DFT results

[DFT-r2SCAN] Ca3ReN3 in P63/m: density = 4.84 g/cm3, ΔE vs. competing phases = 70 meV atom⁻¹, energy of cohesion = 4.95 eV per atom, DOS(EF) = 0.31 per eV per atom
[HSEsol] BaTeO2 in C2/m: calculated minimum direct band gap = 2.02 eV, density = 5.46 g/cm3, ΔE vs. competing phases = 88 meV atom⁻¹
[DFT-r2SCAN] Gd2Pt3AuGe4 in P-4m2: maximum atomic magnetic moment μ_max = 7.09 μ_B, Js = 0.00 T, absolute DOS spin polarization at EF = 0.0 %, min(E_non-FM) − EFM = -2 meV per magnetic atom
[r2SCAN+U+rVV10] VF4 in Cmce: maximum atomic magnetic moment μ_max = 0.75 μ_B, Js = 0.00 T, min(E_non-FM) − EFM = -11 meV per magnetic atom